Computed values

intermetallic Li₂Ag in P6/mmm
functional: PBEsol
single-crystal elastic constant C13: 17.79 GPa
single-crystal elastic constant C33: 113.5 GPa
single-crystal elastic constant C44: 9.81 GPa
Poisson's ratio (Voigt–Reuss–Hill average): 0.320
isotropic aggregate VP: 3.655 km s⁻¹
aggregate shear-wave velocity VS: 1.881 km s⁻¹

Pb₂F₂ClBr in P4mm
functional: PBE
single-crystal elastic constant C13: 26.90 GPa
single-crystal elastic constant C33: 28.18 GPa
single-crystal elastic constant C44: 13.49 GPa
Poisson's ratio (Voigt–Reuss–Hill average): 0.314
isotropic aggregate VP: 2.725 km s⁻¹
aggregate shear-wave velocity VS: 1.418 km s⁻¹

intermetallic RuCuAl₂ in P4/mmm
functional: PBEsol
single-crystal elastic constant C13: 123.3 GPa
single-crystal elastic constant C33: 249.2 GPa
single-crystal elastic constant C44: 111.9 GPa
Poisson's ratio (Voigt–Reuss–Hill average): 0.270
isotropic aggregate VP: 6.480 km s⁻¹
aggregate shear-wave velocity VS: 3.638 km s⁻¹

intermetallic MoAg in R3̄m, lattice fixed to that of MoCu
functional: PBEsol
single-crystal elastic constant C13: 231.9 GPa
single-crystal elastic constant C33: 668.6 GPa
single-crystal elastic constant C44: 130.0 GPa
Poisson's ratio (Voigt–Reuss–Hill average): 0.392
isotropic aggregate VP: 6.346 km s⁻¹
aggregate shear-wave velocity VS: 2.679 km s⁻¹

magnesium mercury sulfide (MgHgS₂) in P4/mmm
functional: PBEsol
single-crystal elastic constant C13: 61.30 GPa
single-crystal elastic constant C33: 121.5 GPa
single-crystal elastic constant C44: 30.34 GPa

In₃PAs₂ in P3m1
functional: PBE
remark: doubtful
single-crystal elastic constant C13: 27.92 GPa
single-crystal elastic constant C33: 99.69 GPa
single-crystal elastic constant C44: 22.03 GPa

PbGeSTe in R3m
functional: PBEsol
single-crystal elastic constant C13: 27.26 GPa
single-crystal elastic constant C33: 54.34 GPa
single-crystal elastic constant C44: 26.85 GPa
Poisson's ratio (Voigt–Reuss–Hill average): 0.253
isotropic aggregate VP: 3.331 km s⁻¹
aggregate shear-wave velocity VS: 1.915 km s⁻¹

hafnium tungsten carbide (HfWC₂) in P4/mmm
functional: PBE
single-crystal elastic constant C13: 113.1 GPa
single-crystal elastic constant C33: 686.0 GPa
single-crystal elastic constant C44: 176.2 GPa
Poisson's ratio (Voigt–Reuss–Hill average): 0.226
isotropic aggregate VP: 6.308 km s⁻¹
aggregate shear-wave velocity VS: 3.752 km s⁻¹

SnSF₂ in P4/mmm
functional: r²SCAN
single-crystal elastic constant C13: 3.18 GPa
single-crystal elastic constant C33: 199.9 GPa
single-crystal elastic constant C44: 24.95 GPa
Poisson's ratio (Voigt–Reuss–Hill average): 0.268
isotropic aggregate VP: 5.624 km s⁻¹
aggregate shear-wave velocity VS: 3.166 km s⁻¹

strontium calcium sulfide (SrCaS₂) in P4/mmm
functional: rVV10
single-crystal elastic constant C13: 20.46 GPa
single-crystal elastic constant C33: 126.1 GPa
single-crystal elastic constant C44: 29.01 GPa
Poisson's ratio (Voigt–Reuss–Hill average): 0.229
isotropic aggregate VP: 5.798 km s⁻¹
aggregate shear-wave velocity VS: 3.439 km s⁻¹

GeSc₄Te₇ in P3̄m1
functional: r2SCAN+rVV10
single-crystal elastic constant C13: 14.45 GPa
single-crystal elastic constant C33: 45.01 GPa
single-crystal elastic constant C44: 14.32 GPa
Poisson's ratio (Voigt–Reuss–Hill average): 0.236

barium tin oxide (BaSnO₂) in P4mm
functional: r2SCAN+rVV10
single-crystal elastic constant C13: 53.49 GPa
single-crystal elastic constant C33: 49.57 GPa
single-crystal elastic constant C44: 45.86 GPa
Poisson's ratio (Voigt–Reuss–Hill average): 0.288

InAlSb2 in P3m1
functional: PBEsol
single-crystal elastic constant C13: 24.81 GPa
single-crystal elastic constant C33: 98.25 GPa
single-crystal elastic constant C44: 19.18 GPa
Poisson's ratio (Voigt–Reuss–Hill average): 0.285
empirical-model Hv: 3.623 GPa
isotropic aggregate VP: 3.984 km s⁻¹

Hf₂SSe₃ in P3m1
functional: rev-vdW-DF2
single-crystal elastic constant C13: 10.57 GPa
single-crystal elastic constant C33: 41.97 GPa
single-crystal elastic constant C44: 12.31 GPa

lead aluminum tantalum oxide (Pb₂AlTaO₆) in P4/mmm
functional: PBE
single-crystal elastic constant C13: 111.7 GPa
single-crystal elastic constant C33: 265.8 GPa
single-crystal elastic constant C44: 105.1 GPa
Poisson's ratio (Voigt–Reuss–Hill average): 0.256
isotropic aggregate VP: 5.720 km s⁻¹
aggregate shear-wave velocity VS: 3.277 km s⁻¹

Al₂AsSb in P4̄m2
functional: PBE
single-crystal elastic constant C13: 42.57 GPa
single-crystal elastic constant C33: 90.15 GPa
single-crystal elastic constant C44: 43.98 GPa

Al₃P₂As in P3m1
functional: PBE
single-crystal elastic constant C13: 39.12 GPa
single-crystal elastic constant C33: 153.6 GPa
single-crystal elastic constant C44: 39.11 GPa
Poisson's ratio (Voigt–Reuss–Hill average): 0.259
empirical-model Hv: 6.695 GPa
isotropic aggregate VP: 7.020 km s⁻¹

yttrium aluminum nitride (YAlN₂) in R3̄m
functional: PBE
single-crystal elastic constant C13: 86.56 GPa
single-crystal elastic constant C33: 403.9 GPa
single-crystal elastic constant C44: 97.82 GPa

calcium zinc oxide (CaZnO₂) in R3m
functional: PBEsol
single-crystal elastic constant C13: 70.20 GPa
single-crystal elastic constant C33: 180.4 GPa
single-crystal elastic constant C44: 6.24 GPa
Poisson's ratio (Voigt–Reuss–Hill average): 0.421

thallium rubidium hydride (TlRbH₂) in P4/mmm
functional: r²SCAN
single-crystal elastic constant C13: 1.72 GPa
single-crystal elastic constant C33: 65.06 GPa
single-crystal elastic constant C44: 3.61 GPa
Poisson's ratio (Voigt–Reuss–Hill average): 0.296
isotropic aggregate VP: 2.436 km s⁻¹
aggregate shear-wave velocity VS: 1.312 km s⁻¹

Hg₃SSeTe in P3m1
functional: PBE
remark: doubtful
single-crystal elastic constant C13: 27.12 GPa
single-crystal elastic constant C33: 70.63 GPa
single-crystal elastic constant C44: 11.73 GPa

K4Cl3Br in R-3m
functional: r²SCAN
single-crystal elastic constant C13: 14.13 GPa
single-crystal elastic constant C33: 26.38 GPa
single-crystal elastic constant C44: 14.87 GPa

lithium tantalum niobium oxide (Li₂TaNbO₆) in R3̄
functional: r²SCAN
single-crystal elastic constant C13: 107.2 GPa
single-crystal elastic constant C33: 301.0 GPa
single-crystal elastic constant C44: 120.9 GPa
Poisson's ratio (Voigt–Reuss–Hill average): 0.219
isotropic aggregate VP: 7.014 km s⁻¹
aggregate shear-wave velocity VS: 4.206 km s⁻¹

InGa₃Se₂S₂ in P3m1
functional: PBE+D3(BJ)
single-crystal elastic constant C13: 10.52 GPa
single-crystal elastic constant C33: 37.99 GPa
single-crystal elastic constant C44: 9.36 GPa

CuGaS2 in P63/mmc
functional: LDA
single-crystal elastic constant C13: 51.81 GPa
single-crystal elastic constant C33: 316.0 GPa
single-crystal elastic constant C44: 4.01 GPa
Poisson's ratio (Voigt–Reuss–Hill average): 0.382

hafnium niobium carbide (HfNbC₂) in P4/mmm
functional: PBEsol
single-crystal elastic constant C13: 119.0 GPa
single-crystal elastic constant C33: 632.3 GPa
single-crystal elastic constant C44: 181.1 GPa
Poisson's ratio (Voigt–Reuss–Hill average): 0.210
isotropic aggregate VP: 7.294 km s⁻¹
aggregate shear-wave velocity VS: 4.420 km s⁻¹

magnesium indium aluminum oxide (MgInAlO₄) in R3m
functional: PBEsol
single-crystal elastic constant C13: 109.4 GPa
single-crystal elastic constant C33: 258.8 GPa
single-crystal elastic constant C44: 71.54 GPa
Poisson's ratio (Voigt–Reuss–Hill average): 0.317
isotropic aggregate VP: 7.215 km s⁻¹
aggregate shear-wave velocity VS: 3.736 km s⁻¹

indium gallium selenide (In₃GaSe₄) in P3m1
functional: PBE+D3(BJ)
single-crystal elastic constant C13: 11.30 GPa
single-crystal elastic constant C33: 37.25 GPa
single-crystal elastic constant C44: 8.59 GPa
Poisson's ratio (Voigt–Reuss–Hill average): 0.268

Be₂Cd₂Se₃Te in P3m1
functional: PBEsol
single-crystal elastic constant C13: 37.55 GPa
single-crystal elastic constant C33: 131.6 GPa
single-crystal elastic constant C44: 17.33 GPa
Poisson's ratio (Voigt–Reuss–Hill average): 0.328
isotropic aggregate VP: 4.024 km s⁻¹
aggregate shear-wave velocity VS: 2.037 km s⁻¹

zirconium tantalum silicide (ZrTaSi₂) in P4/mmm
functional: r²SCAN
single-crystal elastic constant C13: 45.03 GPa
single-crystal elastic constant C33: 337.6 GPa
single-crystal elastic constant C44: 35.87 GPa
Poisson's ratio (Voigt–Reuss–Hill average): 0.301
isotropic aggregate VP: 5.469 km s⁻¹
aggregate shear-wave velocity VS: 2.916 km s⁻¹

Al₃Sb₂As in P3m1
functional: LDA
single-crystal elastic constant C13: 31.45 GPa
single-crystal elastic constant C33: 121.9 GPa
single-crystal elastic constant C44: 30.86 GPa

sodium gold selenide (NaAu₃Se₂) in P3̄m1
functional: vdW-DF-cx
single-crystal elastic constant C13: 20.62 GPa
single-crystal elastic constant C33: 30.08 GPa
single-crystal elastic constant C44: 18.06 GPa
Poisson's ratio (Voigt–Reuss–Hill average): 0.365
isotropic aggregate VP: 2.177 km s⁻¹
aggregate shear-wave velocity VS: 1.004 km s⁻¹